{"compound": "pyrrole adsorbed on TiN(111), with a full layer of NH in the places of the next N", "system": "undissociated, 1.08 molecules/nm²", "method": "r²SCAN+rVV10", "remark": "an idealized termination", "net Bader charge on the adsorbate [e]": -0.03, "work function change on adsorption [eV]": 0.80}
{"compound": "TiBr4 adsorbed on the Ru(0001)(2×2)-O surface with O in hcp hollows at 1/4 ML", "system": "undissociated, 0.99 molecules/nm²", "method": "r²SCAN+rVV10", "remark": "partly dissociated, with a bond stretched by over 18%; at best metastable, as a reacted form is lower in r2SCAN+rVV10; a bond of the surface opens", "net Bader charge on the adsorbate [e]": 0.02, "work function change on adsorption [eV]": 0.14}